DFT results

Fm-3m TiN(100) on R-3m NaTmS2(10-11) by r2SCAN+rVV10 -> shortest distance across the interface 2.44 Å, interfacial dipole energy 0.290 eV
ordered Ta₀.₅Nb₀.₅Te₂ (P1, No. 1) by r2SCAN+rVV10 -> bulk modulus 41 GPa
Fm-3m Au(100) on Fm-3m MgSe(100) by r2SCAN+rVV10 -> shortest distance across the interface 2.73 Å, interfacial dipole energy 1.23 eV
Ge0.875Sn0.125/Si0.28125Ge0.71875 on Ge(001) by HSE06 + spin-orbit coupling -> barrier height for electrons going from Ge₀.₈₇₅Sn₀.₁₂₅ to Si₀.₂₈₁₂₅Ge₀.₇₁₈₇₅ -0.0323 eV, barrier height for holes going from Ge₀.₈₇₅Sn₀.₁₂₅ to Si₀.₂₈₁₂₅Ge₀.₇₁₈₇₅ 0.423 eV, calculated band gap of Si₀.₂₈₁₂₅Ge₀.₇₁₈₇₅ 0.774 eV
hexagonal C(0001)/cubic CrN(100) junction by r2SCAN+rVV10 (remark: this method failed a lab check: work of separation) -> work per unit area to separate the interface into two free surfaces 0.526 J/m²
monoclinic La₂SiO₅(100)/cubic HfO₂(110) junction by r2SCAN+rVV10 -> work per unit area to separate the interface into two free surfaces 1.41 J/m², shortest distance across the interface 2.06 Å, interfacial dipole energy -0.757 eV
R-3m PdCoO2(0001) on P213 RuSi(100) by r2SCAN+rVV10 (remark: this method failed a lab check: work of separation) -> work per unit area to separate the interface into two free surfaces 4.69 J/m²
TiAl/Si(111) metal-semiconductor junction by r²SCAN -> interface energy E_int 0.318 J/m²
hexagonal AgCoO₂(10-14)/orthorhombic FeAs₂(010) interface by r2SCAN+rVV10 with HSE06 band edges -> barrier height for holes going from AgCoO₂ to FeAs₂ -0.451 eV, barrier height for electrons going from FeAs₂ to AgCoO₂ 1.02 eV
Mo0.25W0.75Se2 on WSi2N4 by r2SCAN+rVV10 with HSE06 band edges -> barrier height for electrons going from WSi₂N₄ to Mo₀.₂₅W₀.₇₅Se₂ -0.617 eV
cubic Ti₃InN(100)/cubic VRh₃(100) junction by r2SCAN+rVV10 -> work per unit area to separate the interface into two free surfaces 4.61 J/m², shortest distance across the interface 2.07 Å, work function difference (Ti₃InN minus VRh₃) -1.32 eV
ZnCN2 (I-42d) by HSE06 with spin-orbit coupling where it matters, at 300 K -> HSE06 density-of-states hole mass mdh 8.00 m_0